Calculated properties

PBEsol ΔSCF on r2SCAN+rVV10 geometries run on hydroxylated anatase TiO2(001) at a terminal OH coverage of 4.7 nm⁻², surface Ti atom (bonded to 5 O, and to F of the adsorbate; 1.6 Å below the adsorbate-free surface's top heavy atom) beside reacted HF (split into F (on Ti) and H (on O)), coverage 0.78 per nm² (remark: its lab check passed, but had no case like this; the real surface's full reconstruction is left out; its calibration, in a metal, may not carry over; other products may be lower; less sure for a transition metal in a compound) finished: core-level Ti 2p3/2 binding energy (from the vacuum level of the adsorbate-free surface, calibrated to one measured line) = 463.28 eV
PBEsol ΔSCF on r2SCAN+rVV10 geometries run on clean (100)-oriented TiN surface, surface Ti atom (bonded to 5 N, and to Si of the adsorbate; level with the adsorbate-free surface's top heavy atom) beside the adsorbed product of the step Si2H6 → SiH3* + SiH3*, coverage 0.86 per nm² (remark: its lab check passed, but had no case like this; its calibration, in a metal, may not carry over; the product may have lower forms) finished: core-level Ti 2p3/2 binding energy (from the Fermi level, calibrated to one measured line) = 454.65 eV
RPBE ΔSCF on r2SCAN+rVV10 geometries run on clean C54-TiSi2(001), surface Ti atom (bonded to 8 Si, and to F of the adsorbate; 0.1 Å above the adsorbate-free surface's top heavy atom) beside reacted CF2 (split into CF (on Si and Ti) and F (on Ti)), coverage 0.64 per nm² (remark: its lab check passed, but had no case like this; the thin slab distorts; the surface is metastable, as it has a lower form; its calibration, in a metal, may not carry over; other products may be lower) finished: core-level Ti 2p3/2 binding energy (from the Fermi level, calibrated to one measured line) = 454.53 eV
RPBE ΔSCF on r2SCAN+rVV10 geometries run on bare Ti(0001), surface Ti atom (bonded to 9 Ti, and to C and Co of the adsorbate; 0.2 Å above the adsorbate-free surface's top heavy atom) beside the adsorbed product of the step CoCp(CO)2 → Co(C5H5)(CO)* + CO*, coverage 0.84 per nm² (remark: its lab check passed, but had no case like this; the product may have lower forms) finished: core-level Ti 2p3/2 binding energy (from the Fermi level, calibrated to one measured line) = 453.76 eV, core-level Ti 2p3/2 binding-energy shift (relative to the substrate's own line) = 0.02 eV
r2SCAN ΔSCF run on Ti3AlC(001)/monoclinic HfO2(001)/Ti3AlC(001), Ti atom (bonded to 1 N at 2.08 Å, 1 O at 2.47 Å and 4 Al at 2.73 to 3.03 Å; bonded to the added N; in the electrode's outer plane) at N on C's site (2.1 Å into the electrode from the electrode's outer plane) in a stack (remark: atoms' shifts narrowly missed their lab check; one small model of the interface; the stack's own moments are left out) finished: core-level Ti 2p3/2 binding energy (from the Fermi level, calibrated to one measured line) = 454.37 eV, core-level Ti 2p binding-energy shift (relative to the mean line inside the electrode without the defect) = 0.19 eV
HSE06 ΔSCF on r2SCAN+rVV10 geometries run on amorphous SiO2 with 4.1 OH per nm², Ti atom (in I2Ti; bonded to 2 I, and to 2 O of the surface) of the adsorbed product of the step O-H* + O-TiI3* → (O)2TiI2* + HI (earlier: TiI4 binds at O-H and loses I as HI), coverage 0.69 per nm² (remark: its lab check passed, but had no case like this; one small patch, and a learned potential made the glass; the surface is metastable, as it has a lower form; its calibration, in a metal, may not carry over; the product may have lower forms; less sure for a transition metal in a compound) finished: core-level Ti 2p3/2 binding energy (from the vacuum level of the adsorbate-free surface, calibrated to one measured line) = 463.43 eV